{"formula": "monoclinic hafnium oxide", "case": "substitutional La on the Hf site adjacent to substitutional Sc on the Hf site (La(Hf)–Sc(Hf))", "xc": "HSE06", "remark": "the host may rearrange around La_Hf–Sc_Hf(0)", "binding energy of the complex (neutral defects, positive = bound) [eV]": 1.26}
{"formula": "silicon-I", "case": "substitutional Sb adjacent to a native Si interstitial (Sb(Si)–Si(i))", "xc": "HSE06", "remark": "the host may rearrange around Sb_Si–Si_i(-1)", "binding energy of the complex (Fermi level at the conduction band minimum, positive = bound) [eV]": 0.59}
{"formula": "α-quartz SiO2", "sg": "P3221", "case": "B on Si's site next to Ga on Si's site", "xc": "HSE06", "binding energy of the complex ((B(Si)-Ga(Si))^- from B(Si)^0 + Ga(Si)^-, positive = bound) [eV]": 0.75, "binding energy of the complex ((B(Si)-Ga(Si))^2- from B(Si)^- + Ga(Si)^-, positive = bound) [eV]": -0.99}
{"formula": "wurtzite AlN", "sg": "P63mc", "case": "Hf on Al's site next to interstitial H", "xc": "r²SCAN", "binding energy of the complex ((Hf(Al)-H(i))^2+ from Hf(Al)^+ + H(i)^+, positive = bound) [eV]": -0.40, "binding energy of the complex ((Hf(Al)-H(i))^0 from Hf(Al)^+ + H(i)^-, positive = bound) [eV]": 1.30, "binding energy of the complex ((Hf(Al)-H(i))^- from Hf(Al)^0 + H(i)^-, positive = bound) [eV]": 0.79}
{"formula": "HfZrO4 (HZO)", "sg": "#7", "case": "substitutional Al on the Zr site adjacent to substitutional Ta on the Hf site (Al(Zr)–Ta(Hf)), chemically ordered alloy", "xc": "r²SCAN", "binding energy of the complex ((Al(Zr)-Ta(Hf))^+ from Al(Zr)^0 + Ta(Hf)^+, positive = bound) [eV]": 0.21, "binding energy of the complex ((Al(Zr)-Ta(Hf))^0 from Al(Zr)^- + Ta(Hf)^+, positive = bound) [eV]": 0.33, "binding energy of the complex ((Al(Zr)-Ta(Hf))^- from Al(Zr)^- + Ta(Hf)^0, positive = bound) [eV]": 0.09, "binding energy of the complex ((Al(Zr)-Ta(Hf))^2- from Al(Zr)^- + Ta(Hf)^-, positive = bound) [eV]": -0.04}
{"formula": "cubic yttrium oxide", "sg": "#206", "case": "substitutional Al on the Y site adjacent to substitutional Ge on the Y site (Al(Y)–Ge(Y))", "xc": "PBE0", "binding energy of the complex ((Al(Y)-Ge(Y))^2+ from Al(Y)^+ + Ge(Y)^+, positive = bound) [eV]": 0.62, "binding energy of the complex ((Al(Y)-Ge(Y))^+ from Al(Y)^0 + Ge(Y)^+, positive = bound) [eV]": 0.56, "binding energy of the complex ((Al(Y)-Ge(Y))^- from Al(Y)^0 + Ge(Y)^-, positive = bound) [eV]": 0.68}
{"formula": "m-zirconia", "case": "substitutional Cl on the O site adjacent to substitutional Hf on the Zr site (Cl(O)–Hf(Zr))", "xc": "HSE06", "remark": "Cl_O–Hf_Zr(+3) has rearranged away from the named sites; the host may rearrange around Cl_O–Hf_Zr(+3); the host may rearrange around Cl_O(+3)", "binding energy of the complex ((Cl(O)-Hf(Zr))^3+ from Cl(O)^3+ + Hf(Zr)^0, positive = bound) [eV]": 0.01}
{"formula": "hexagonal La2O3", "sg": "P-3m1", "case": "Ge on La's site next to a vacancy of La", "xc": "HSE06", "remark": "the host may rearrange around Ge_La–v_La(+1); Ge_La–v_La can rearrange into a lower defect; the host may rearrange around v_La(0)", "binding energy of the complex ((Ge(La)-Va(La))^+ from Ge(La)^+ + Va(La)^0, positive = bound) [eV]": 0.58}
{"formula": "4H-SiC", "sg": "P63mc", "case": "S on C's site next to interstitial F", "xc": "r²SCAN", "binding energy of the complex ((S(C)-F(i))^3+ from S(C)^2+ + F(i)^+, positive = bound) [eV]": -0.52, "binding energy of the complex ((S(C)-F(i))^+ from S(C)^2+ + F(i)^-, positive = bound) [eV]": 1.22, "binding energy of the complex ((S(C)-F(i))^0 from S(C)^+ + F(i)^-, positive = bound) [eV]": 0.91, "binding energy of the complex ((S(C)-F(i))^- from S(C)^0 + F(i)^-, positive = bound) [eV]": 0.57}
{"formula": "rutile germanium dioxide", "case": "substitutional F on the O site adjacent to a vacant Ge site (F(O)–Va(Ge))", "xc": "PBE0", "remark": "the host may rearrange around F_O–v_Ge(0); F_O–v_Ge can rearrange into a lower defect; the host may rearrange around v_Ge(-1); v_Ge can rearrange into a lower defect", "binding energy of the complex ((F(O)-Va(Ge))^0 from F(O)^+ + Va(Ge)^-, positive = bound) [eV]": 1.83}
{"formula": "sinoite (disilicon dinitride oxide)", "case": "nitrogen–silicon divacancy (Va(N)–Va(Si))", "xc": "r²SCAN", "remark": "v_N–v_Si can rearrange into a lower defect; v_N can rearrange into a lower defect; v_Si can rearrange into a lower defect", "binding energy of the complex ((Va(N)-Va(Si))^+ from Va(N)^+ + Va(Si)^0, positive = bound) [eV]": 2.84, "binding energy of the complex ((Va(N)-Va(Si))^0 from Va(N)^+ + Va(Si)^-, positive = bound) [eV]": 4.60}
{"formula": "theta-Al2O3", "sg": "C2/m", "case": "Si on Al's site next to a vacancy of Al", "xc": "HSE06", "remark": "the host may rearrange around Si_Al–v_Al(+2); v_Al(+2) can rearrange into a lower defect; the host may rearrange around v_Al(+2)", "binding energy of the complex (Fermi level at the valence band maximum, positive = bound) [eV]": -0.99}
{"formula": "zinc-blende gallium arsenide", "sg": "#216", "case": "substitutional B on the Ga site adjacent to substitutional Zn on the Ga site (B(Ga)–Zn(Ga))", "xc": "HSE06", "binding energy of the complex (Fermi level at the valence band maximum, positive = bound) [eV]": 0.03, "binding energy of the complex (Fermi level in the middle of the gap, positive = bound) [eV]": 0.03, "binding energy of the complex (Fermi level at the conduction band minimum, positive = bound) [eV]": 0.03, "binding energy of the complex (neutral defects, positive = bound) [eV]": 0.03}
{"formula": "wurtzite gallium nitride", "sg": "#186", "case": "substitutional F on the N site adjacent to substitutional O on the N site (F(N)–O(N))", "xc": "HSE06", "binding energy of the complex ((F(N)-O(N))^3+ from F(N)^2+ + O(N)^+, positive = bound) [eV]": -0.88, "binding energy of the complex ((F(N)-O(N))^+ from F(N)^0 + O(N)^+, positive = bound) [eV]": 0.41}
{"formula": "2H-MoS2", "sg": "P63/mmc", "case": "F on S's site next to O on S's site", "xc": "r²SCAN", "binding energy of the complex ((F(S)-O(S))^+ from F(S)^+ + O(S)^0, positive = bound) [eV]": 0.29, "binding energy of the complex ((F(S)-O(S))^0 from F(S)^0 + O(S)^0, positive = bound) [eV]": 0.29, "binding energy of the complex ((F(S)-O(S))^- from F(S)^- + O(S)^0, positive = bound) [eV]": 0.23}
{"formula": "InGaZnO4", "sg": "P2/m", "case": "Al on Ga's site next to a vacancy of Ga, an ordered alloy", "xc": "PBE0", "remark": "the host may rearrange around Al_Ga–v_Ga(0); Al_Ga–v_Ga can rearrange into a lower defect; the host may rearrange around v_Ga(0); v_Ga can rearrange into a lower defect", "binding energy of the complex ((Al(Ga)-Va(Ga))^0 from Al(Ga)^0 + Va(Ga)^0, positive = bound) [eV]": 0.04}